Calculated properties

With G0W0@ωB97X-D3(BJ)//ωB97X-D3(BJ), we obtain for gaseous AsO2(OH) (name: hydroxodioxoarsenic) a binding energy of occupied level 7, counted from the highest, with levels of like energy grouped of 17.6 eV.
With RPBE ΔSCF on r²SCAN+rVV10 geometries, we obtain for a surface Al atom (bonded to 9 Al, and to Ti of the adsorbate; 0.1 Å below the adsorbate-free surface's top heavy atom; one of 2 alike) beside the adsorbed product of the step TiCl4 → TiCl3* + Cl* on pristine Al(111) (coverage 0.91 per nm²) (remark: its lab check passed, but had no case like this; the product may have lower forms) a BE(Al 2p3/2) relative to the Fermi edge with single-line experimental calibration of 72.41 eV and a XPS chemical shift of Al 2p3/2 from the substrate component of -0.23 eV.
Calculations on O_i near Al₂O₃/As-terminated In₀.₅Ga₀.₅As(001) (0.0 Å into the amorphous Al2O3 from interface 1, the upper As-terminated (001) face of In0.5Ga0.5As against Al2O3, bonded to 2 Al + 1 Ga at charge 0, bonded to 2 Al at charge -2) with TASK (remark: one site in one model; one charge is only metastable; the defect moves or rebonds away from this site; the same calculation in HSE06 missed its lab check) yield a trap energy E_T − E_V for the 0/-2 transition, with respect to the In₀.₅Ga₀.₅As valence band of 0.92 eV.
Calculations on the reaction Si-O + CH3OH → Si-OCH3 + H-O of one molecule with one Si-O bond in carbon-bridged OSG (SiCOH) with bridging CH₂:O = 1:3 (model Si₃₂C₁₆O₄₈H₃₂) (at one 1.64 Å bond picked for a low product, with the attacked Si bonded to 3 O and 1 C, and the leaving O to 2 Si at an angle of 135° to the bond) with transition-state theory on r²SCAN+rVV10 (remark: not checked against measurements; the glass is a bond-switching model; may be several orders of magnitude too high; no tunnelling or back reaction) yield a log10 of the rate constant in s⁻¹ from the pre-reaction complex at 25 °C of -13.3 and a log10(r/s⁻¹) for the per-bond rate r at 25 °C and an equilibrium gas pressure of 1 bar of -14.7.
With HSE06, we obtain for a Ru atom occupying a Zr lattice site in rhombohedral PZT 50/50 (Pb₂ZrTiO₆) (space group R3m) (remark: a charge may not be stable) an upper limit of the stable charge-state range of 3 e.
Calculations on a C atom (bonded to 3 H and N; 5.7 Å above the adsorbate-free surface's top heavy atom; one of 5 alike) of intact adsorbed HfCp(NMe2)3 on surface-fluorinated (-111)-oriented monoclinic HfO₂ (fluorine areal density 18.3 nm⁻²) (coverage 0.76 per nm²) with PBEsol ΔSCF on r²SCAN+rVV10 geometries (remark: its lab check passed, but had no case like this; the surface is metastable, as it has a lower form; a bond of the surface opens) yield a binding energy E_b of the carbon 1s level with respect to the vacuum level of the surface without adsorbates (calibrated to one measured line) of 292.21 eV.
Calculations on tetragonal (P42/nmc) ZrO2 with Al on 12.5% of the cation sites and compensating vacancies on 3.12% of the O sites (clamped to the polar phase's (111) plane at -2% biaxial strain, in its own lowest orientation, one quasi-random Zr28Al4O62 cell) with HSE06 on r²SCAN+rVV10 geometries (remark: not checked against measurements; the tetragonal cell is distorted, and is tetragonal only on average) yield a calculated E_g (counting any defect levels) of 5.40 eV.
Calculations on the reaction Si3H8* → SiH3SiH2* + SiH3* on Ni-terminated δ-Ni2Si(100) (axes b < a < c) precovered with 5.7 CO per nm² (1.05 nm² cell) with rev-vdW-DF2 (remark: this method missed its lab check on clean surfaces' barriers; the layer rearranges into a higher form than its reference, and a lower one may exist; it may split as it lands; the barrier may be too high, as the path starts above the reactants' lowest state) yield a forward barrier E_a,fwd, referenced to the adsorbed reactant of 0.91 eV.